Computed values

Pt2ZrHfLa2 (Ibam), (001)-oriented surface, film thickness 4.7 Å
functional: optB88-vdW
WF: 2.92 eV

SnNiTiS3, Bi_{Sn} in a sheet, 1 out of 6
functional: r²SCAN+rVV10
remark: doubtful
WF: 4.50 eV

CuAg9 (P4/m), (110)-oriented surface, film thickness 18.0 Å
functional: DFT-LDA
WF: 4.26 eV

double perovskite IrCeSr2O6, (010)-oriented surface, film thickness 11.7 Å
functional: r2SCAN meta-GGA
WF: 4.14 eV